Simulation summary

crystal; space group; theory; result
monoclinic LiFeTiO4; Cm, no. 8; r²SCAN+U; mean atomic volume 10.5 Å3/atom
rhombohedral Cs4Au2(CN)Cl; R3m, no. 160; r²SCAN+rVV10; E_form -0.77 eV per atom
monoclinic FeNbI6; C2, no. 5; r²SCAN+U; E_form -0.43 eV per atom
cubic MnRu2P; Fm-3m, no. 225; r²SCAN; "crystal density 9.47 g/cm^3; formation energy ΔEcp relative to the most competing phases 158 meV/atom; atomisation energy per atom 5.14 eV per atom; total DOS at the Fermi energy 0.59 per eV per atom"